{"formula": "arsenic monosulfide (AsS)", "sg": "#19", "case": "P-on-S substitution (PS) (site 1 of 2), site fraction 1/16", "xc": "TM", "remark": "doubtful: it includes the strain energy of another functional's geometry", "substitution energy E_sub [eV]": 1.55}
{"formula": "cubic stannic oxide", "sg": "#205", "case": "Y-on-Sn substitution (YSn), site fraction 1/8", "xc": "DFT-PBEsol", "substitution energy E_sub [eV]": -3.05}
{"formula": "SrCa2Zn9", "sg": "#12", "case": "Mg-on-Zn substitution (MgZn) (site 3 of 3), site fraction 1/27", "xc": "SG4", "remark": "doubtful: it includes the strain energy of another functional's geometry", "substitution energy E_sub [eV]": 0.29}
{"formula": "mu-phase Ta7Ni6", "case": "Nb-on-Ta substitution (NbTa) (15-fold site), site fraction 1/28", "xc": "DFT-PBEsol", "substitution energy E_sub [eV]": 0.10}
{"formula": "CdAlAsSe", "sg": "#160", "case": "Hg-on-Al substitution (HgAl), site fraction 1/7", "xc": "DFT-HSE06", "substitution energy E_sub [eV]": 2.56}
{"formula": "Hf2Ni12Si7", "sg": "P-3", "case": "Ge substituting for Si (6-fold site), 1 in 14", "xc": "DFT-r2SCAN", "substitution energy E_sub [eV]": 0.42}
{"formula": "Hf3ZrBi2As2", "sg": "#156", "case": "Pb-on-As substitution (PbAs) (next to 6 Hf), site fraction 1/8", "xc": "r²SCAN+SOC", "remark": "doubtful: it includes the strain energy of another functional's geometry", "substitution energy E_sub [eV]": 2.68}
{"formula": "BaTiO3", "sg": "C2221", "case": "Fe substituting for Ti (site 1 of 2), 1 in 6", "xc": "AM05", "remark": "doubtful: it includes the strain energy of another functional's geometry", "substitution energy E_sub [eV]": 6.39}
{"formula": "Ta2MoPd", "sg": "P4/mmm", "case": "V substituting for Mo, 1 in 8", "xc": "r²SCAN+rVV10", "remark": "doubtful: it includes the strain energy of another functional's geometry", "substitution energy E_sub [eV]": 0.28}
{"formula": "La2YSnN", "sg": "#10", "case": "Sc-on-Y substitution (ScY), site fraction 1/6", "xc": "MACE-MPA-0 (machine-learned potential)", "substitution energy E_sub [eV]": -0.04}
{"formula": "Nb2Zn3Ga", "sg": "R-3m", "case": "Zr substituting for Nb, 1 in 8", "xc": "DFT-HSE06", "substitution energy E_sub [eV]": -0.26}
{"formula": "La4InCl5", "sg": "#2", "case": "Se-on-Cl substitution (SeCl) (site 2 of 3), site fraction 1/20", "xc": "DFT-r2SCAN", "substitution energy E_sub [eV]": -0.41}
{"formula": "Ca2MgO3", "sg": "#164", "case": "S-on-O substitution (SO) (next to 3 Ca and 3 Mg), site fraction 1/12", "xc": "DFT-PBEsol", "substitution energy E_sub [eV]": 3.40}
{"formula": "TcSi", "sg": "#198", "case": "Zn-on-Si substitution (ZnSi), site fraction 1/16", "xc": "DFT-HSE06", "substitution energy E_sub [eV]": 1.88}
{"formula": "VMo2TaS8", "sg": "#25", "case": "Cr-on-Mo substitution (Cr_Mo) (site 2 of 2), site fraction 1/4", "xc": "r²SCAN+D3(BJ)", "substitution energy E_sub [eV]": 0.76}
{"formula": "InSb2O4Br", "sg": "P4/mmm", "case": "I substituting for Br, 1 in 4", "xc": "r²SCAN+D3(BJ)-ATM", "substitution energy E_sub [eV]": 0.72}
{"formula": "antiperovskite Ca3SnO", "sg": "Pm-3m", "case": "Se substituting for O, 1 in 7", "xc": "DFT (LDA)", "remark": "doubtful: it includes the strain energy of another functional's geometry", "substitution energy E_sub [eV]": 4.58}
{"formula": "4H(b)-tantalum diselenide", "case": "Y-on-Ta substitution (YTa) (site 2 of 2), site fraction 1/12", "xc": "PET-OMat-S (machine-learned potential)", "remark": "doubtful: it includes the strain energy of another functional's geometry", "substitution energy E_sub [eV]": -0.82}
{"formula": "Sc2Rh4Pt2B", "sg": "I4/mmm", "case": "Cl substituting for B, 1 in 4", "xc": "TM", "remark": "doubtful: it includes the strain energy of another functional's geometry", "substitution energy E_sub [eV]": 4.95}
{"formula": "CuAu-type NbIr", "case": "Na-on-Nb substitution (NaNb), site fraction 1/16", "xc": "r²SCAN+SOC", "substitution energy E_sub [eV]": 2.87}
{"formula": "Zr3Ru4Ga", "sg": "R-3m", "case": "In substituting for Ga, 1 in 4", "xc": "r²SCAN-L", "remark": "doubtful: it includes the strain energy of another functional's geometry", "substitution energy E_sub [eV]": 0.45}
{"formula": "beryllium diphosphide (BeP2)", "sg": "#15", "case": "Br-on-P substitution (BrP) (site 2 of 5), site fraction 1/32", "xc": "DFT-HSE06", "remark": "doubtful: it includes the strain energy of another functional's geometry", "substitution energy E_sub [eV]": 2.50}
{"formula": "Ti4InBiN2", "sg": "#187", "case": "P-on-N substitution (PN), site fraction 1/8", "xc": "DFT-HSE06", "substitution energy E_sub [eV]": 1.73}
{"formula": "Sr5Pb3F", "sg": "Fmmm", "case": "Sb substituting for Pb (9-fold site), 1 in 12", "xc": "PET-OMAD-S (machine-learned potential)", "substitution energy E_sub [eV]": -1.23}